Task: estimate the ωB97M-V/C-PCM//B3LYP-D4 result for the aqueous oxidation of the Si-Sb bond of SiF3-SbH2 (a cluster model of antimony-doped silicon) by H2O2 (3 additional explicit water molecules, 1 M etchant, stepwise oxidation) (remark: this method missed its lab check).
Answer: largest free energy barrier at 25 °C measured from the reactants or any preceding minimum 61.1 kJ mol⁻¹ and log10 of the Eyring rate constant per bond (s⁻¹) at 25 °C and 1 M etchant 2.1

Q: What does ωB97M-V/C-PCM//B3LYP-D4 give for the aqueous oxidation of the Si-P bond of SiH2(OH)-PH2 (a cluster model of phosphorus-doped silicon) by peracetic acid with HF (3 further explicit waters, etchant at 1 mol/L, its parts already together, a second alternative to the lowest path found, multistep oxidation) (remark: this method missed its lab check; the vibrations don't confirm a saddle)?
A: The largest free energy barrier at 25 °C measured from the reactants or any preceding minimum is 98.8 kJ mol⁻¹.

Q: What does LC-ωPBE-D3(BJ)/SMD//B3LYP-D4 give for the aqueous cleavage of the Si-Si bond of SiHF-Si on an edge of a ten-atom cage cut from silicon and capped with H, as on a (100) face (a cluster model of silicon) by acid hydrolysis with H3O⁺ (3 further explicit waters, etchant at 1 mol/L, a second alternative to the lowest path found, associative path) (remark: this method missed its lab check; rough, as a constrained structure stands in for a saddle; probably too high, as the hydronium must stay beside the bond)?
A: The largest free energy barrier at 25 °C measured from the reactants or any preceding minimum is 174.7 kJ mol⁻¹.

Task: estimate the r2SCAN-D4/SMD//B3LYP-D4 result for aqueous Zr-O scission with F⁻ as the etching species (Zr(OH)F2-OZr(OH)3 cluster for ZrO2) (3 extra explicit H2O, [etchant] = 1 M, incoming ligand coordinates to the metal first) (remark: this method missed its lab check; the metal has fewer neighbors than in many solids, so may react far more easily than its film; the metal may hold too few waters; ωB97M-V's barriers on metals are below measured ones; forms with a further bridge, which can be much lower, were left out).
Answer: largest free energy barrier at 25 °C measured from the reactants or any preceding minimum 59.7 kJ mol⁻¹ and log10 of the Eyring rate constant per bond (s⁻¹) at 25 °C and 1 M etchant 2.3

Task: estimate the ωB97M-V/SMD//B3LYP-D4 result for the Si–N bond-breaking reaction between H2PO4⁻ and a cluster mimicking silicon nitride (Si(NHSiH3)2(NH2)-NHSiH3) under aqueous conditions (3 additional explicit water molecules, 1 M etchant, associative mechanism) (remark: this method missed its lab check; ωB97M-V's Si-N barriers are far below those from measured etch rates).
Answer: largest free energy barrier at 25 °C measured from the reactants or any preceding minimum 37.0 kJ mol⁻¹, log10 of the Eyring rate constant per bond (s⁻¹) at 25 °C and 1 M etchant 6.3 and decimal logarithm of the second-order Eyring rate coefficient per bond in dm³ mol⁻¹ s⁻¹ at 25 °C and infinite dilution 6.3

Q: What does ωB97M-V/SMD//B3LYP-D4 give for the aqueous cleavage of the Si-C bond of Si(OH)3-CH2Si(OH)3 (a cluster model of SiC or SiCO) by acid hydrolysis with H3O⁺ (3 further explicit waters, etchant at 1 mol/L, an alternative to the lowest path found, direct path with no adduct) (remark: this method missed its lab check; probably too high, as the hydronium must stay beside the bond)?
A: The largest free energy barrier at 25 °C measured from the reactants or any preceding minimum is 164.2 kJ mol⁻¹.

Q: What does PBE0-D3(BJ)/SMD//B3LYP-D4 give for aqueous Ge-O scission with H3PO4 as the etching species (GeH(SiH3)2-OH cluster for SiGe) (3 additional explicit water molecules, 1 M etchant, associative pathway, not the lowest path found) (remark: this method missed its lab check)?
A: The largest free energy barrier at 25 °C measured from the reactants or any preceding minimum is 50.6 kJ mol⁻¹.

Q: What does LC-ωPBE-D3(BJ)/SMD//B3LYP-D4 give for the aqueous cleavage of the Si-O bond of Si(OSiH3)(OH)2-OSiH3 (a cluster model of SiO2) by water (2 further explicit waters, in pure water, associative path) (remark: this method missed its lab check)?
A: The largest free energy barrier at 25 °C measured from the reactants or any preceding minimum is 91.1 kJ mol⁻¹ and the log₁₀(k_TST/s⁻¹) per bond (pure H₂O, 25 °C) is -3.2.

Q: What does PBE0-D3(BJ)/SMD//B3LYP-D4 give for Si-O bond breaking by HF(aq) plus H3O⁺(aq) in SiGe modeled as a Si(GeH3)3-OH cluster (microsolvated by 3 additional H2O, c(preassociated etchant) = 1 mol/L, associative path) (remark: this method missed its lab check; rough, as its top isn't a saddle)?
A: The largest free energy barrier at 25 °C measured from the reactants or any preceding minimum is 51.2 kJ mol⁻¹ and the log10 of the pseudo-first-order Eyring rate constant per bond in s⁻¹ at 25 °C and 1 mol/L preassociated etchant is 3.8.

Task: estimate the ωB97M-V/SMD//B3LYP-D4 result for Sc silicate Sc-O scission by OH⁻ (Sc(OH)2(H2O)-OSi(OH)3 cluster, aqueous phase) (hydrolysis reaction, 3 additional explicit waters, etchant concentration 1 mol/L) (remark: this method missed its lab check; the metal has fewer neighbors than in many solids, so may react far more easily than its film; the metal may hold too few waters; ωB97M-V's barriers on metals are below measured ones; forms with a further bridge, which can be much lower, were left out).
Answer: largest free energy barrier at 25 °C measured from the reactants or any preceding minimum 42.0 kJ mol⁻¹ and log10 of the Eyring rate constant per bond (s⁻¹) at 25 °C and 1 M etchant 5.4

Q: What does ωB97M-V/SMD//B3LYP-D4 give for the aqueous oxidation of the Cd-Te bond of Cd(OH)(H2O)2-TeH (a cluster model of CdTe) by H2O2 (3 further explicit waters, etchant at 1 mol/L, multistep oxidation) (remark: this method missed its lab check; B3LYP-D4 and ωB97M-V disagree, so the saddle may be misplaced; probably too high, as this functional overestimates saddles with a long O-O bond; the metal has fewer neighbors than in many solids, so may react far more easily than its film; the metal may hold too few waters; ωB97M-V's barriers on metals are below measured ones)?
A: The Gibbs free energy barrier at 25 °C (largest rise from the reactants or any preceding minimum, including off-path minima) is 100.9 kJ mol⁻¹ and the log10 of the Eyring rate constant per bond (s⁻¹) at 25 °C and 1 M etchant is -4.9.

Q: What does ωB97M-V/C-PCM//B3LYP-D4 give for cleavage of the Si-C bond in SiF3-CH2Cl by aqueous HF2⁻, a cluster model for as-deposited and plasma-treated low-k dielectrics (3 additional explicit water molecules, 1 M etchant, associative mechanism) (remark: this method missed its lab check)?
A: The largest free energy barrier at 25 °C measured from the reactants or any preceding minimum is 85.7 kJ mol⁻¹ and the log10 of the Eyring rate constant per bond (s⁻¹) at 25 °C and 1 M etchant is -2.2.

Q: What does LC-ωPBE-D3(BJ)/SMD//B3LYP-D4 give for SiH2(SiH3)-Br + H2O (aqueous Si-Br cleavage assisted by HF, cluster model of halogen-etched Si) (3 additional explicit H₂O, etchant at 1 mol L⁻¹, alternative pathway (direct, no adduct) rather than the lowest found) (remark: this method missed its lab check; rough, as a constrained structure stands in for a saddle)?
A: The largest free energy barrier at 25 °C measured from the reactants or any preceding minimum is 31.2 kJ mol⁻¹.

Task: estimate the LC-ωPBE-D3(BJ)/SMD//B3LYP-D4 result for aqueous Zr-O scission with H2SO4 as the etching species (Zr(OH)3-OZr(OH)3 cluster for ZrO2) (3 additional H2O treated explicitly, pre-associated etchant at 1 mol dm⁻³, initial addition of the new group to the metal as an alternative to the lowest route found) (remark: this method missed its lab check; the metal has fewer neighbors than in many solids, so may react far more easily than its film; the metal may hold too few waters; ωB97M-V's barriers on metals are below measured ones; forms with a further bridge, which can be much lower, were left out).
Answer: largest free energy barrier at 25 °C measured from the reactants or any preceding minimum 48.9 kJ mol⁻¹

Q: What does ωB97M-V/C-PCM//B3LYP-D4 give for the aqueous cleavage of the Ge-O bond of GeH(GeH3)2-OH (a cluster model of germanium) by water (3 additional explicit water molecules, pure water, associative mechanism) (remark: this method missed its lab check)?
A: The largest free energy barrier at 25 °C measured from the reactants or any preceding minimum is 108.8 kJ mol⁻¹ and the log₁₀(k_TST/s⁻¹) per bond (pure H₂O, 25 °C) is -6.3.

Task: estimate the LC-ωPBE-D3(BJ)/SMD//B3LYP-D4 result for the aqueous cleavage of the Si-Si bond of SiH3-SiH3 (a cluster model of silicon) by water (4 further explicit waters, in pure water, associative path) (remark: this method missed its lab check).
Answer: largest free energy barrier at 25 °C measured from the reactants or any preceding minimum 137.6 kJ mol⁻¹ and log₁₀(k_TST/s⁻¹) per bond (pure H₂O, 25 °C) -11.3

Task: estimate the r2SCAN-D4/SMD//B3LYP-D4 result for HO2⁻-mediated oxidation of the Si-Si bond of Si(OH)3-Si(OH)3 (cluster model for Si) in water (3 additional explicit water molecules, 1 M etchant, stepwise oxidation) (remark: this method missed its lab check).
Answer: largest free energy barrier at 25 °C measured from the reactants or any preceding minimum 23.3 kJ mol⁻¹ and log10 of the Eyring rate constant per bond (s⁻¹) at 25 °C and 1 M etchant 8.7

Q: What does LC-ωPBE-D3(BJ)/SMD//B3LYP-D4 give for the aqueous cleavage of the Ga-N bond of GaF2(H2O)-NHGa(OH)2(H2O) (a cluster model of GaN) by HCl (3 further explicit waters, etchant at 1 mol/L, its parts already together, a path on which the metal first binds the new group) (remark: this method missed its lab check; the metal has fewer neighbors than in many solids, so may react far more easily than its film; the metal may hold too few waters; ωB97M-V's barriers on metals are below measured ones; forms with a further bridge, which can be much lower, were left out)?
A: The largest free energy barrier at 25 °C measured from the reactants or any preceding minimum is 69.1 kJ mol⁻¹ and the log10 of the pseudo-first-order Eyring rate constant per bond in s⁻¹ at 25 °C and 1 mol/L preassociated etchant is 0.7.

Q: What does r2SCAN-D4/SMD//B3LYP-D4 give for NH2OH-induced Si-O bond rupture in the Si(OSiH3)F2-OSiH3 cluster model of SiO2 in aqueous media with the reagent's O as the donor atom (3 additional explicit water molecules, 1 M etchant, associative mechanism) (remark: this method missed its lab check)?
A: The largest free energy barrier at 25 °C measured from the reactants or any preceding minimum is 42.1 kJ mol⁻¹ and the log10 of the Eyring rate constant per bond (s⁻¹) at 25 °C and 1 M etchant is 5.4.

Q: What does r2SCAN-D4/SMD//B3LYP-D4 give for OH⁻-driven scission of the Si–P bond of SiF3–PH2, a cluster model of P-doped silicon, in aqueous solution (3 additional explicit water molecules, 1 M etchant, associative mechanism) (remark: this method missed its lab check)?
A: The largest free energy barrier at 25 °C measured from the reactants or any preceding minimum is 52.7 kJ mol⁻¹ and the log10 of the Eyring rate constant per bond (s⁻¹) at 25 °C and 1 M etchant is 3.6.

Task: estimate the r2SCAN-D4/SMD//B3LYP-D4 result for the aqueous cleavage of the Ge-Ge bond of Ge(GeH3)3-GeH3 (a cluster model of germanium) by acid hydrolysis with H3O⁺ (3 further explicit waters, etchant at 1 mol/L, direct path with no adduct) (remark: this method missed its lab check; ωB97M-V's barriers for Ge and SiGe are far above those from measured etch rates).
Answer: largest free energy barrier at 25 °C measured from the reactants or any preceding minimum 183.9 kJ mol⁻¹ and log10 of the Eyring rate constant per bond (s⁻¹) at 25 °C and 1 M etchant -19.4

Q: What does LC-ωPBE-D3(BJ)/SMD//B3LYP-D4 give for aqueous Ge-Si scission with OH⁻ as the etching species (Ge(SiH3)(OH)2-SiH3 cluster for SiGe) (2 additional explicit water molecules, 1 M etchant, associative pathway, not the lowest path found) (remark: this method missed its lab check; ωB97M-V's barriers for Ge and SiGe are far above those from measured etch rates)?
A: The largest free energy barrier at 25 °C measured from the reactants or any preceding minimum is 76.6 kJ mol⁻¹.

Q: What does PBE0-D3(BJ)/SMD//B3LYP-D4 give for aqueous Zr-O scission with HF as the etching species (Zr(OH)3-OZr(OH)3 cluster for ZrO2) (6 extra explicit H2O, [etchant] = 1 M, incoming ligand coordinates to the metal first) (remark: this method missed its lab check; the vibrations don't confirm a saddle; the metal has fewer neighbors than in many solids, so may react far more easily than its film; the metal may hold too few waters; ωB97M-V's barriers on metals are below measured ones; forms with a further bridge, which can be much lower, were left out)?
A: The largest free energy barrier at 25 °C measured from the reactants or any preceding minimum is 38.5 kJ mol⁻¹ and the log10 of the Eyring rate constant per bond (s⁻¹) at 25 °C and 1 M etchant is 6.0.

Task: estimate the ωB97M-V/C-PCM//B3LYP-D4 result for cleavage of the Si–C bond in Si(OH)3-CH3, a molecular model of low-k organosilicate glass, by aqueous HF (6 additional explicit water molecules, 1 M etchant, associative mechanism) (remark: this method missed its lab check).
Answer: largest free energy barrier at 25 °C measured from the reactants or any preceding minimum 174.3 kJ mol⁻¹ and log10 of the Eyring rate constant per bond (s⁻¹) at 25 °C and 1 M etchant -17.7

Q: What does PBE0-D3(BJ)/SMD//B3LYP-D4 give for hydrolytic Si–O bond scission by water alone in aqueous SiF3-OAl(OH)2(H2O) (a molecular model of aluminum silicate) (3 additional explicit water molecules, pure water, associative mechanism) (remark: this method missed its lab check; the metal has fewer neighbors than in many solids, so may react far more easily than its film; the metal may hold too few waters; forms with a further bridge, which can be much lower, were left out)?
A: The largest free energy barrier at 25 °C measured from the reactants or any preceding minimum is 45.1 kJ mol⁻¹ and the log₁₀(k_TST/s⁻¹) per bond (pure H₂O, 25 °C) is 4.9.

Task: estimate the ωB97M-V/SMD//B3LYP-D4 result for aqueous cleavage of the Ge-O bond in Ge(GeH3)(OH)2-OGeH3 (cluster model of germanium's native oxide) by OH⁻ (3 additional explicit water molecules, 1 M etchant, associative mechanism) (remark: this method missed its lab check).
Answer: largest free energy barrier at 25 °C measured from the reactants or any preceding minimum 32.8 kJ mol⁻¹, log10 of the Eyring rate constant per bond (s⁻¹) at 25 °C and 1 M etchant 7.0 and decimal logarithm of the second-order Eyring rate coefficient per bond in dm³ mol⁻¹ s⁻¹ at 25 °C and infinite dilution 7.0

Task: estimate the ωB97M-V/C-PCM//B3LYP-D4 result for the aqueous cleavage of the Si-N bond of Si(CH3)3-NHSiH3 (a cluster model of SiCN) by HO2⁻ (keeping its O-O bond) (3 further explicit waters, etchant at 1 mol/L, an alternative to the lowest path found, associative path) (remark: this method missed its lab check; ωB97M-V's Si-N barriers are far below those from measured etch rates).
Answer: largest free energy barrier at 25 °C measured from the reactants or any preceding minimum 99.3 kJ mol⁻¹

Task: estimate the r2SCAN-D4/SMD//B3LYP-D4 result for the H3PO4-assisted Si-Ge hydrolysis step in aqueous etching of SiGe (modeled by the SiH2(OH)-GeH3 cluster) (3 additional explicit water molecules, 1 M etchant, associative pathway, not the lowest path found) (remark: this method missed its lab check; ωB97M-V's barriers for Ge and SiGe are far above those from measured etch rates).
Answer: largest free energy barrier at 25 °C measured from the reactants or any preceding minimum 96.3 kJ mol⁻¹

Q: What does r2SCAN-D4/SMD//B3LYP-D4 give for the aqueous cleavage of the Si-C bond of Si(OH)2F-CH2SiH3 (a cluster model of SiC or SiCO) by water (helped by ethylenediamine) (3 additional explicit water molecules, 1 M etchant, associative mechanism) (remark: this method missed its lab check)?
A: The largest free energy barrier at 25 °C measured from the reactants or any preceding minimum is 116.0 kJ mol⁻¹ and the log10 of the Eyring rate constant per bond (s⁻¹) at 25 °C and 1 M etchant is -7.5.

Q: What does r2SCAN-D4/SMD//B3LYP-D4 give for Si-Si bond scission by OH⁻(aq) at the SiH2-SiH2 unit of cyclo-SiH2(SiH2)4 (a molecular model of a-Si) (3 additional explicit water molecules, 1 M etchant, associative mechanism) (remark: this method missed its lab check)?
A: The largest free energy barrier at 25 °C measured from the reactants or any preceding minimum is 54.2 kJ mol⁻¹ and the log10 of the Eyring rate constant per bond (s⁻¹) at 25 °C and 1 M etchant is 3.3.

Task: estimate the r2SCAN-D4/SMD//B3LYP-D4 result for Si-O bond breaking by H3PO4(aq) plus H3O⁺(aq) in SiO2 modeled as a Si(OSiH3)(OH)2-OH cluster (3 additional explicit water molecules, 1 M preassociated etchant, alternative associative pathway, not the lowest path found) (remark: this method missed its lab check).
Answer: largest free energy barrier at 25 °C measured from the reactants or any preceding minimum 65.6 kJ mol⁻¹

Q: What does ωB97M-V/C-PCM//B3LYP-D4 give for the aqueous cleavage of the Si-O bond of Si(OH)2-O in the ring Si(OH)2O(SiH2O)2 (a cluster model of strained SiO2) by HF with H3PO4 (microsolvated by 3 additional H2O, c(preassociated etchant) = 1 mol/L, associative path) (remark: this method missed its lab check)?
A: The largest free energy barrier at 25 °C measured from the reactants or any preceding minimum is 60.6 kJ mol⁻¹ and the log10 of the pseudo-first-order Eyring rate constant per bond in s⁻¹ at 25 °C and 1 mol/L preassociated etchant is 2.2.